Simulation summary

At the RPBE ΔSCF on r2SCAN+rVV10 geometries level, a surface Ni atom (bonded to 4 Si, and to C and Zn of the adsorbate; 0.3 Å above the adsorbate-free surface's top heavy atom) beside intact adsorbed ZnMe2 on clean NiSi(010) slab (Miller indices referred to the Pnma cell with b shortest) (adsorption density 0.89 nm⁻²) (remark: its lab check passed, but had no case like this; the thin slab distorts; the surface is metastable, as it has a lower form; its calibration, in a metal, may not carry over; at best metastable, as a reacted form is lower) shows a Ni 2p3/2 binding energy (referenced to the Fermi level, calibrated to one measured line) of 852.84 eV.

At the B2GP-PLYP-D3(BJ)//ωB97X-D3(BJ) level, the gas-phase dissociative ionization e⁻ + ZnCl2(NHMe2) → ZnCl(NHMe2)⁺ + Cl + 2 e⁻ (remark: not checked against measurements) shows a thermodynamic threshold (T = 0 K) of 10.42 eV.

At the DFT (r2SCAN) level, a cobalt atom occupying a carbon lattice site in titanium silicon carbide (space group P6$_3$/mmc, hexagonal) (remark: not checked against measurements) shows a Co impurity formation energy, referenced to bulk Co and diamond of 4.71 eV.

At the ωB97M-V/SMD//B3LYP-D4 with no outer waters level, the electrochemical reduction of [SnCl$_2$(OH)$_3$(H$_2$O)]⁻(aq) to [SnCl$_2$(OH)]⁻(aq) + 3 H$_2$O by 2 e⁻ and 2 H⁺ (remark: this method missed its lab check; the method's mean absolute error on like measurements is 0.49 V) shows an E° vs SHE of 0.39 V.

According to HSE06 ΔSCF on r2SCAN+rVV10 geometries, an N atom (bonded to 2 C and Ta, and to Si of the surface; N-C 1.49 to 1.50 Å, N-Ta 2.18 Å, N-surface Si 2.00 Å) of intact adsorbed Ta(NMe2)5 on bare Si(100), with buckled dimers (p(2×2)) (coverage 0.85 per nm²) (remark: its lab check passed, but had no case like this; partly dissociated, with a bond stretched by over 18%; at best metastable, as a reacted form is lower) has an E$_B$(N 1s) (adsorbate-free surface E$_{vac}$ = 0, calibrated to one experimental line) of 405.58 eV.

According to optB88-vdW//r2SCAN+rVV10, tricarbonyl(2,3-dimethylbutadiene)ruthenium adsorbed on a full inhibitor layer of butylphosphonic acid (bound by BuPO3H2 → PC4H10O3* + ½ H2; 5.7 per nm²) on bare Ru(0001) slab (A = 1.57 nm² per cell) (remark: not checked against measurements; the reference layer relaxed to a lower form) has a non-dissociative adsorption energy (negative if bound) of -0.68 eV.

According to r2SCAN+rVV10//rev-vdW-DF2, the reaction Mo(EtCp)* → Mo* + (EtCp)* on Mo(110) (remark: this method puts whole depositions too far uphill) has a surface reaction energy ΔE, each adsorbate in its own cell of 0.02 eV.

At the binary-encounter-Bethe (BEB) theory on Hartree-Fock orbitals with an ωB97M-V threshold level, gaseous GaH2(SMe) (name: dihydrido(methanethiolato)gallium) (remark: not checked against measurements) shows a total electron impact ionisation cross-section at 70 eV of 10.4 Å², a total electron impact ionisation cross-section at 100 eV of 9.94 Å², a total electron impact ionisation cross-section at 200 eV of 7.75 Å², a total electron impact ionisation cross-section at 500 eV of 4.61 Å² and a total electron impact ionisation cross-section at 1000 eV of 2.85 Å².

According to RPBE on rescaled r2SCAN geometries, an unsupported (111) film with a thickness of 1.24 nm, made of nickel disilicide (space group Fm$\bar{3}$m, cubic) (12 atomic layers thick, terminated on each side by Si 0.78 Å above the next Ni plane before relaxation, current in the [1$\bar{2}$1] direction at 300 K) (remark: not checked against measurements) has a ballistic conductance normalised to width of 9.01 G₀/nm, a ballistic conductance per unit area of 0.552 ×10¹⁵ S/m², a ballistic conductance per area normalized to the bulk value of 0.890 and a conductivity ratio σ/σ$_{bulk}$ assuming equal, constant relaxation times of 0.786.

According to hybrid DFT (HSE06), a nitrogen atom occupying an oxygen lattice site neighboring an oxygen-site vacancy in IGZO (space group P2/m, monoclinic) (Ga and Zn ordered in rows, charge 0, spin 1/2, on the O site with 2 Ga and 2 Zn at a mean 1.99 Å and the O site with 2 Ga and 2 Zn at a mean 2.03 Å, about C1 symmetry, nucleus: N with 2 Ga at 1.86 to 1.92 Å and 2 Zn at 1.98 to 2.00 Å, part of the defect, 3.77 Å from the atom with the most spin) (remark: this charge is never the stable one) has a ¹⁴N principal hyperfine coupling constant (smallest in magnitude) of 15.8 MHz, an intermediate-magnitude principal value of the ¹⁴N hyperfine tensor of 15.9 MHz, an A(¹⁴N) principal value (largest in magnitude) of 24.2 MHz and a core contribution to A$_{iso}$(¹⁴N) of -2.45 MHz.

At the B2GP-PLYP-D3(BJ)//ωB97X-D3(BJ) level, the gas-phase dissociative electron attachment e⁻ + AsO2F → AsO2⁻ + F (remark: not checked against measurements) shows a thermodynamic threshold (T = 0 K) of 0.28 eV.

According to PBE0-D3(BJ) on r2SCAN+rVV10 geometries, one NH3 molecule in a-C:H with 36 at.% H (modeled as C$_{96}$H$_{54}$) (remark: not checked against measurements; the glass is a bond-switching model; for the intact gas, which may also react with the glass) has a ΔE$_{sol}$ (free gas → lowest-energy site, negative if exothermic, median over 5 cells) of -0.41 eV.

At the ωB97M-V//ωB97X-D3(BJ) level, dissociative electron ionisation of an isolated SnH$_2$(NH$_2$) molecule giving neutral SnH(NH$_2$), H⁺ and 2 outgoing electrons (remark: not checked against measurements) shows a thermodynamic threshold (T = 0 K) of 14.94 eV.

At the HSE06+D3(BJ)//r2SCAN+rVV10 level, a 2-atom Cu cluster on bare hexagonal La2O3(0001) (without surface reaction) (remark: the same calculation in r2SCAN+rVV10 missed its lab check) shows an energy of the heaped or upright form less the flat-lying form of 0.09 eV.

According to r2SCAN+rVV10, one N2 molecule in OSG network (SiCOH) of composition Si$_{27}$C$_{18}$O$_{45}$H$_{54}$ with 1.5 silicon atoms per CH3 group (lowest-energy site in one cell, centered 2.66 Å from the nearest atom of the pristine glass, shortest contact N–H 2.67 Å) (remark: not checked against measurements; the glass is a bond-switching model) has a dissolution energy (referenced to the free gas, negative if favorable) of -0.18 eV and a ZPE term in the dissolution energy of 0.03 eV.

At the harmonic transition-state theory on optB88-vdW//rev-vdW-DF2 level, the reaction Al(N(CH3)2)(acac)* → Al(N(CH3)2)* + acac* on Al-terminated RuAl(100) (acac: acetylacetonate) (remark: the same calculation in rev-vdW-DF2 missed its lab check on barriers) shows a log10 k$_{fwd}$ (s⁻¹) at 200 °C of -3.5, a log10 k$_{fwd}$ (s⁻¹) at 300 °C of -0.5, a log10 k$_{fwd}$ (s⁻¹) at 400 °C of 1.6 and a lg(k$_{rev}$/s⁻¹) at 300 °C, site-normalised, unit coverages of 10.9.